Simulation summary

We ran LDA on neutral Rh_Ir in Ca2IrRh3 (space group R-3m, No. 166) (24 atoms per supercell, pure elements as reference) (remark: doubtful: it includes the strain energy of another functional's geometry) and found that its formation energy is 0.05 eV. We ran HSE06 on a neutral C interstitial in Ti3Pt2PdZnIn2 (space group Amm2) (27-atom cell, from the pure elements) (remark: doubtful: it includes the strain energy of another functional's geometry) and found that its formation energy is 0.84 eV. We ran r2SCAN on neutral V_Sb (site 2 of 4) in In2AlPSb2 (space group P3m1, No. 156) (48 atoms per supercell, pure elements as reference) (remark: doubtful) and found that its formation energy is 2.13 eV. When a neutral Cd vacancy (site 2 of 2) in AgCd2GaS2Se2 (space group Pm) (32-atom cell, from the pure elements) is calculated with LDA (remark: doubtful: it includes the strain energy of another functional's geometry), the formation energy is 2.30 eV. When a neutral Au vacancy in Zr2PdAu (space group P4/mmm) (32-atom cell, from the pure elements) is calculated with HSE06 (remark: doubtful: it includes the strain energy of another functional's geometry), the formation energy is 2.46 eV. We ran PET-OMat-S (machine-learned potential) on neutral Mn_Si in YMn4Si2 (space group Cmmm, No. 65) (28 atoms per supercell, pure elements as reference) and found that its formation energy is 2.41 eV. We ran r2SCAN on neutral V_Zn (next to 2 Sc, 4 Y and 8 Zn) in YScZn6 (space group P4/mmm, No. 123) (32 atoms per supercell, pure elements as reference) and found that its formation energy is 1.79 eV. When neutral Ru_Fe in Mg2RuFeO6 (space group R3, No. 146) (40 atoms per supercell, pure elements as reference) is calculated with PBEsol (remark: doubtful), the formation energy is 1.16 eV. We ran PBEsol on neutral Si_Ge in Sn2GeSi5 (space group Cmm2, No. 35) (32 atoms per supercell, pure elements as reference) and found that its formation energy is 0.09 eV. When neutral H_i in Ge9Si (space group I-4, No. 82) (Si-rich limit, 40-atom supercell) is calculated with SevenNet-l3i5 (machine-learned potential), the formation energy is 0.79 eV. We ran PET-MAD-S 1.6+D3(BJ) (machine-learned potential) on neutral V_Cl (site 2 of 2) in orthorhombic CsPbCl3 (space group Pnma, No. 62) (40 atoms per supercell, pure elements as reference) and found that its formation energy is 3.69 eV. We ran HSE06 on neutral Ag_Ga (next to 2 Ag and 10 Ga) in AgGa7 (space group Fm-3m, No. 225) (Ga-rich limit, 32-atom supercell) (remark: doubtful: it includes the strain energy of another functional's geometry) and found that its formation energy is -0.75 eV. When a neutral Zn-on-Ge antisite (site 3 of 3) in Ca2Zn3GaGe4 (space group P-4m2) (30-atom cell, from the pure elements) is calculated with PBEsol, the formation energy is 0.25 eV. When a neutral Cr vacancy in Cr4SnSe8 (space group F-43m) (26-atom cell, from the pure elements) is calculated with LDA (remark: doubtful: it includes the strain energy of another functional's geometry), the formation energy is 2.01 eV. When a neutral Ag vacancy in AgAl2Te4 (space group P-42m) (28-atom cell, from the pure elements) is calculated with HSE06 (remark: doubtful: it includes the strain energy of another functional's geometry), the formation energy is -0.68 eV. We ran LDA on neutral V_Te in ZrNbSe2Te2 (space group P2/m, No. 10) (24 atoms per supercell, pure elements as reference) (remark: doubtful: it includes the strain energy of another functional's geometry) and found that its formation energy is 2.16 eV.